Simulation summary

crystal & space group & system & functional & result \\
\hline
tetragonal CrAu$_{2}$ & I4/mmm, tetragonal & neutral Au-on-Cr antisite defect (AuCr), 24-atom cell, Au-rich & r²SCAN & formation energy E$_{f}$ 0.2 eV \\
rhombohedral Ru$_{5}$Co$_{2}$ & R$\bar{3}$m, rhombohedral & (11$\bar{2}$0)-oriented surface, 6.6 Å film & GGA-PBEsol & average nearest-neighbour interatomic distance 2.462 Å; geometric slab thickness excluding atomic radii 5.098 Å; closest atom–atom distance 2.308 Å \\
hexagonal Zr$_{3}$IrRh$_{2}$Zn$_{3}$ & P$\bar{6}$2m, hexagonal & (10$\bar{1}$0)-oriented surface, 12.6 Å film & HSE & D(E) averaged from about 0.2 eV below to about 0.2 eV above E$_{F}$ 0.605 states/eV per atom \\
Sr2Cu2CoO2S2 & I4/mmm & (100) surface, 7.6 Å film & GGA-PBEsol & average nearest-neighbour interatomic distance 2.176 Å; geometric slab thickness excluding atomic radii 6.724 Å; closest atom–atom distance 1.886 Å \\
Rb2LiLuCl6 & Fm-3m & Se substituting for Cl, 8.33% Se & r²SCAN & net spin magnetisation per cell 1 μ_B \\
orthorhombic Ba$_{2}$ZnBiSb & Cmc2$_{1}$, orthorhombic & - & r²SCAN & ΔE$_{f}$ -1.0 eV per atom \\
orthorhombic ordered BaSe$_{0.5}$Te$_{0.5}$ & Pmmn, orthorhombic & (010)-oriented surface, 6.8 Å film & SCAN+rVV10 & electron affinity 2.2 eV \\
tetragonal Y$_{5}$Au$_{4}$Al & P4/mmm, tetragonal & (101)-oriented surface, 3.5 Å film & GGA-PBEsol & surface energy γ 1.4 J/m² \\